DFT results

We ran PBE on hexagonal cobalt(II) sulfide (P6_3/mmc) (under an applied pressure of 2 GPa) (remark: doubtful) and found that its Fermi-surface average of vF is 2.960 10⁵ m/s.
When orthorhombic ordered Ta0.5Nb0.5P (Pmm2) (+0.8% uniaxial strain parallel to [010]) is calculated with PBEsol (remark: doubtful), the Fermi-surface average of vF is 3.319 10⁵ m/s.
We ran PBEsol+D3 on hexagonal tricopper silicide (P-6m2) (remark: doubtful) and found that its Fermi-surface average of vF is 7.685 10⁵ m/s.
When hexagonal holmium diboride (P6/mmm) is calculated with PBE+U, the Fermi-surface average of vF is 5.979 10⁵ m/s and the largest single-site spin moment (m_max) is 3.985 μ_B.
We ran WC on trigonal C2MoSi (P3m1) (+1% (10-10) biaxial strain) and found that its Fermi-surface average of vF is 3.458 10⁵ m/s.
We ran PBEsol on Ni3Si (Pm-3m) (at 2.5 GPa) and found that its Fermi-surface average of vF is 1.689 10⁵ m/s, its Drude ħω_p (rms average over x, y and z) is 1.857 eV and its ⟨ρλ⟩ (orientational average) is 24.22 10⁻¹⁶ Ω m².
We ran LDA on hexagonal PtSe (P6_3/mmc) (remark: doubtful) and found that its Fermi-surface average of vF is 5.664 10⁵ m/s.
We ran LDA on B1 cadmium selenide and found that its Fermi-surface average of vF is 4.739 10⁵ m/s, its shear modulus (VRH average) is 33.84 GPa, its E_VRH is 88.90 GPa, its single-crystal elastic constant C11 is 139.4 GPa, its single-crystal elastic constant C12 is 49.49 GPa and its single-crystal elastic constant C44 is 27.95 GPa. When CdSe (P63mc) is measured, the shear modulus is 15 GPa (polycrystal, 298 K) and the Young's modulus is 50 GPa.
When dhcp lanthanum (input structure in space group P63/mmc) is calculated with PBE (remark: doubtful), the Fermi-surface average of vF is 2.340 10⁵ m/s.
When Ta2ZnSn (Pmmm) (+1.6% biaxial strain in the (001) plane, other dimensions held) is calculated with PBE (remark: doubtful), the Fermi-surface average of vF is 4.311 10⁵ m/s.
When NaCl-type tungsten mononitride is calculated with PW91 (remark: doubtful), the Fermi-surface average of vF is 7.948 10⁵ m/s.
When monoclinic InZn (C2/m) is calculated with PBEsol (remark: doubtful), the Fermi-surface average of vF is 13.60 10⁵ m/s.
When tetragonal ordered Nb0.5Ta0.5Co (P4/mmm) is calculated with revPBE, the Fermi-surface average of vF is 3.432 10⁵ m/s and the largest single-site spin moment (m_max) is 1.456 μ_B.
When cubic antimony (Im-3m) is calculated with PBE (remark: doubtful), the Fermi-surface average of vF is 13.98 10⁵ m/s and the relative total energy (Pm-3m phase taken as zero) is 170.9 meV/atom.
When NiCu (P-6m2) is calculated with rSCAN, the Fermi-surface average of vF is 3.643 10⁵ m/s.
When monoclinic Ga2HgSn (Cm) (lattice fixed to that of HgPb2Sn) is calculated with vdW-DF2 (remark: doubtful), the Fermi-surface average of vF is 6.414 10⁵ m/s.
When trigonal GaInNSb (P3m1) (-1% (0001) biaxial strain) is calculated with r2SCAN (remark: doubtful), the Fermi-surface average of vF is 4.631 10⁵ m/s.
We ran PBEsol on InBSb2 (P3m1) (-1.6% biaxial strain in the (11-20) plane) and found that its Fermi-surface average of vF is 4.527 10⁵ m/s, its total energy per atom referenced to zero strain is 3.523 meV/atom and its average in-plane normal stress (+ tensile, − compressive) is -1.397 GPa.
When L1₁-ordered CuPt is calculated with PBEsol, the Fermi-surface average of vF is 7.495 10⁵ m/s.
We ran r2SCAN on cubic AgPt3 (Pm-3m) (lattice fixed to that of Pt3Zn) and found that its Fermi-surface average of vF is 4.694 10⁵ m/s.
We ran r2SCAN on NbTaN2 (P-3m1) (on the lattice of HfTaN2) and found that its Fermi-surface average of vF is 3.840 10⁵ m/s.
We ran optB88-vdW on rhombohedral AsIn2N (R3m) (+3% (11-20) biaxial strain) (remark: doubtful) and found that its Fermi-surface average of vF is 3.627 10⁵ m/s.
We ran PBE on α′-Ag3In (remark: doubtful) and found that its Fermi-surface average of vF is 12.65 10⁵ m/s.
We ran WC on hexagonal zirconium nitride (P6_3/mmc) (+1.6% biaxial (0001) strain at constant perpendicular cell length) (remark: doubtful) and found that its Fermi-surface average of vF is 4.606 10⁵ m/s.
We ran PBE on NiAs-type nickel(II) sulfide (+2.4% biaxial (11-20) strain at constant perpendicular cell length) (remark: doubtful) and found that its Fermi-surface average of vF is 3.275 10⁵ m/s.
When CuSnO2 (P4mm) is calculated with LDA (VWN), the Fermi-surface average of vF is 3.492 10⁵ m/s.
We ran vdW-DF-cx on MgGePSb (R3m) (remark: doubtful) and found that its Fermi-surface average of vF is 3.312 10⁵ m/s.
When cubic AgAuLiSn (F-43m) is calculated with r²SCAN+D3(BJ) (remark: doubtful), the Fermi-surface average of vF is 12.08 10⁵ m/s.
When tetragonal AlCuPt2 (P4/mmm) (+2.4% uniaxial strain parallel to [001]) is calculated with LDA (remark: doubtful), the Fermi-surface average of vF is 5.623 10⁵ m/s.
We ran LDA on Au (Im-3m) and found that its Fermi-surface average of vF is 14.03 10⁵ m/s.
We ran revPBE on rhombohedral CGeSn2 (R3m) (+2.25% biaxial (0001) strain at constant perpendicular cell length) (remark: doubtful) and found that its Fermi-surface average of vF is 4.245 10⁵ m/s.
When rhombohedral Al3Cu (R-3m) (+1.5% biaxial (11-20) strain at constant perpendicular cell length) is calculated with PBEsol (remark: doubtful), the Fermi-surface average of vF is 10.29 10⁵ m/s.